Compound & Space group & Case & experiment & Theory & Calculated Eg [eV] \\
\hline
Ag₄Zn₂Al & I4/mmm, No. 139 & - & - & hybrid DFT (HSE06) & 0.0 \\
Na₃InI₂Cl₄ & P1̄, No. 2 & - & - & DFT (r2SCAN) & 2.5 \\
AgAlSe₂ & P4̄m2, No. 115 & biaxially strained by +1.5% in the (001) plane, cell otherwise fixed & unstrained AgAlSe2 (chalcopyrite, I-42d): band gap = 2.55 eV & DFT-PBEsol & 0.6 \\
NiC₂N₂SeS & Cm, No. 8 & - & - & r2SCAN+rVV10 & 1.1 \\
ordered Ga₀.₂₅Al₀.₇₅Sb & Pmm2, No. 25 & - & - & DD-RSH-CAM & 1.4 \\
InGa₅Sb₆ & R3, No. 146 & under biaxial strain of -2% in the (0001) plane & - & evGW@r2SCAN & 0.8 \\
V₃Pd₄ & P6/mmm, No. 191 & - & - & HISS & 0.0 \\
AuLiCuPSe4 & I-4 & +1% uniaxial strain along [001] & - & SCAN0 & 2.4 \\